Compound & Space group & System & Theory & Remark & Result \\
\hline
cubic scandium trialuminide & Pm3̄m, no. 221 & L12 structure, under a constant hydrostatic pressure of 4 GPa, in tension along [111], other stresses relaxed, stress and strain counted from the hydrostatic state & DFT (r2SCAN) & past the first instability in r2SCAN & smallest aluminum–aluminum separation at maximum stress between atoms that were neighbours at zero strain 2.8 Å; max. Al-Al interatomic distance at max. stress (zero-strain neighbor list) 3.23 Å; minimum Al–Sc distance at maximum stress among atoms that are neighbors in the unstrained crystal 2.8 Å; maximum Al–Sc bond length at peak stress (bonds as defined in the unstrained crystal) 3.23 Å \\
amorphous In-Ga-Zn oxide (In:Ga:Zn = 1:3:2) & - & Ga atom (bonded to 4 O at 1.82 to 1.91 Å), defect-free, quenched sample 6 & HSE06 on r²SCAN geometries & such values missed their lab check; a learned potential made the glass & quadrupole interaction constant C_Q of the ⁷¹Ga nucleus 18.0 MHz \\
amorphous indium-gallium oxide (1:2 In:Ga) & - & O atom (bonded to 2 In and 2 Ga; to 2 In and 1 Ga without the defect; 2.64 Å from the defect) at an O vacancy holding two H (charge +2; as one H on metal and a hydroxyl; the missing O was bonded to 3 Ga; nearest metals Ga at 2.0 Å, Ga at 2.1 Å, Ga at 2.3 Å, Ga at 2.8 Å and Ga at 3.1 Å) & HSE06 on r²SCAN geometries & such values missed their lab check; a learned potential made the glass & ¹⁷O quadrupole coupling constant (C_Q) 3.87 MHz \\
a-InGaZnO (In:Ga:Zn = 4:2:3) & - & O atom (of those within 4 Å) whose 1s level changes most at an O vacancy (charge +2) & LAK with a full core hole on r²SCAN geometries & such values missed their lab check; a learned potential made the glass; some sites aren't minima in HSE06; some sites include a lasting rearrangement of the glass & site-to-site variation in the centroid shift of the oxygen K-edge absorption spectrum (1σ, 24 sites) 0.20 eV; average defect-induced shift in the spectral centroid of the O K edge, same atom with and without the defect, for the 5 absorbing sites bonded to 2 In, 1 Ga and 1 Zn 0.03 eV; mean change in the first moment of the O K-edge absorption spectrum of each atom on introducing the defect, over the 3 O atoms bonded to 3 In -0.08 eV; O K-edge XAS center-of-mass shift vs. the same atom with no defect (avg. of the 3 sites with 3 O–In and 1 O–Zn bonds) -0.12 eV \\
ZnTe & F-43m & Sb on Te's site, charge -1 & DFT-PBEsol & - & diagonal element of the isotropic on-site force-constant matrix of Sb 10.2 eV/Å² \\
the aqueous cleavage of the Si-Si bond of Si(SiH3)(OH)2-SiH3 (a cluster model of silicon) by HF2⁻ & - & 1 further explicit water, etchant at 1 mol/L, associative path & DLPNO-CCSD(T)/CBS//B3LYP-D4 plus ωB97M-V/SMD solvation & this method missed its lab check; with so few waters the separated reactants lie too high, so the etchant seems too reactive & G_rel of the reactant complex (RC) at 25 °C, with the infinitely separated reactants set to zero 8.9 kJ/mol; relative Gibbs energy of intermediate 1 (adduct, 25 °C, separated reactants = 0) 28.2 kJ/mol; free energy of the Si–Si cleavage transition state TS2 at 25 °C relative to the reactants at infinite separation 57.2 kJ/mol; Gibbs free energy of the second intermediate (bond cleaved, new group on the central atom) relative to the separated reactants at 25 °C 36.1 kJ/mol; Gibbs energy ΔG of transition state 3 (involving 2 hydrogen transfers) at 25 °C referenced to the reactants at infinite separation 41.1 kJ/mol; Gibbs energy ΔG of the post-reactive complex relative to the reactants at infinite separation (25 °C) -101.6 kJ/mol \\
shorted thin-film capacitor of wurtzite-structured Al₀.₆₇Sc₀.₃₃N(0001) with Ti-terminated TiN(111) as top and bottom electrodes & - & 8 cation planes thick, ordered alloy with zigzag chains of the rarer cation, rock-salt TiN strained to fit the film, abrupt single-domain model, polarized from bottom to top, with one N vacancy in the layer of cation plane 7 from the bottom, one per 55 Å², neutral cell, planes counted from the interface that the polarization points away from & r²SCAN+rVV10 & not checked against measurements; the electrode is strained by up to 5.6% & band shift due to the defect at cation plane 1, relative to EF -0.04 eV; band shift due to the defect at cation plane 2, relative to EF -0.15 eV; band shift due to the defect at cation plane 3, relative to EF -0.27 eV; band shift due to the defect at cation plane 4, relative to EF -0.42 eV; band shift due to the defect at cation plane 5, relative to EF -0.53 eV; band shift due to the defect at cation plane 6, relative to EF -0.61 eV \\
1L-PtSe₂ on polar 1L-CuGaP₂Se₆ & - & √3×√3 on 1×1 cells, rotated by 30°, the polar layer strained to fit, the polar layer's dipole away from PtSe2, which lies on its side without the Cu & rev-vdW-DF2 with spin-orbit coupling & not checked against measurements & valence-band offset ΔEv (PtSe₂ minus polar layer) 0.414 eV; valence band edge Ev of PtSe₂ referenced to the vacuum level beneath the polar layer -5.213 eV; ΔEC (PtSe₂ − polar layer) 0.746 eV; E_CBM(PtSe₂) − E_vac(below the polar layer) -4.090 eV \\